Within r²SCAN, Bi on Al's site in GaAl3P4 (space group P-43m) (an ordered alloy) is found to have a Bader charge of the Bi atom in charge state +2 of 0.80 e, a Bader charge of the Bi atom in charge state +1 of 0.82 e and a Bader charge of the Bi atom in charge state 0 of 0.84 e.